First-principles data

Formula, Symmetry, System, Theory, Result, experimental value
orthorhombic Hf1 Pt1 Si1, Pnma, "point defect Ta(Hf), substitution level 1/8", PBE, a-axis length 6.572 angstrom; cell parameter along the b axis 3.902 angstrom; c-axis length 7.557 angstrom; average bond length at the dopant site (15 nearest neighbors) 3.029 angstrom; atomic volume change ΔΩ/Ω0 -0.817 %, -
orthorhombic ordered Si0.5Ge0.5, Pnma, "point defect Sb(Ge), substitution level 1/16", PBE, a-axis length 6.553 angstrom; cell parameter along the b axis 3.977 angstrom; c-axis length 6.883 angstrom; average bond length at the dopant site (4 nearest neighbors) 2.630 angstrom; atomic volume change ΔΩ/Ω0 1.714 %, -
HfNi3, R-3m, -, r2SCAN, a-axis length 5.233 angstrom; c-axis length 19.09 angstrom; density ρ 11.70 g cm⁻³; average distance from each atom to its closest neighbor 2.512 angstrom; shortest interatomic distance d_min 2.436 angstrom, -
rhombohedral ordered In0.5Ga0.5AlO3, R3, -, PBE, a-axis length 5.075 angstrom; c-axis length 13.55 angstrom, -
monoclinic MgV2O6 (magnesium metavanadate), C2/m, "point defect N(O) (3-fold site), dopant: N, 16.7%", PBEsol, a-axis length 10.10 angstrom; cell parameter along the b axis 3.445 angstrom; c-axis length 7.135 angstrom; average nearest-neighbor distance at the doped site 1.740 angstrom; atomic volume change ΔΩ/Ω0 4.392 %, -
orthorhombic N2 O1 Ti2, Cmc21, -, PBE, a-axis length 10.09 angstrom; cell parameter along the b axis 6.052 angstrom; c-axis length 5.466 angstrom; density ρ 2.780 g cm⁻³; average distance from each atom to its closest neighbor 1.859 angstrom; mean O–neighbor distance (2 nearest neighbors) 1.825 angstrom, -
monoclinic Co2 Fe3 Pt1, P2/m, -, PBE, a-axis length 6.440 angstrom; cell parameter along the b axis 2.791 angstrom; c-axis length 8.460 angstrom; conventional unit cell angle β 101.2 deg, -
trigonal Mo1 S2 Se2 Ta1, P3m1, "point defect As(S) (next to 3 Ta), substitution level 1/8", PBE+D3(BJ), a-axis length 3.291 angstrom; c-axis length 12.34 angstrom; average bond length at the dopant site (3 nearest neighbors) 2.579 angstrom; atomic volume change ΔΩ/Ω0 0.343 %, -
trigonal ordered In0.25Ga0.75Se0.5S0.5, P3m1, -, PBE+D3(BJ), a-axis length 3.749 angstrom; c-axis length 15.90 angstrom, -
trigonal C1 Ge1 Si2, P3m1, with +2% equibiaxial strain parallel to (0001) in the ordered crystal's frame, PBEsol, a-axis length 3.560 angstrom; c-axis length 5.904 angstrom, -
rhombohedral Bi1 Sb1 Se1 Te2, R3m, -, PBE+D3(BJ), a-axis length 4.244 angstrom; c-axis length 29.51 angstrom; density ρ 7.197 g cm⁻³; average distance from each atom to its closest neighbor 3.018 angstrom; avg. interlayer spacing 9.835 angstrom, -
ZrSiO4, F-43m, -, PBE, a-axis length 8.293 angstrom; density ρ 2.135 g cm⁻³; average distance from each atom to its closest neighbor 1.689 angstrom; shortest interatomic distance d_min 1.635 angstrom, ZrSiO4 (phase not stated): density 4.68 g/cm³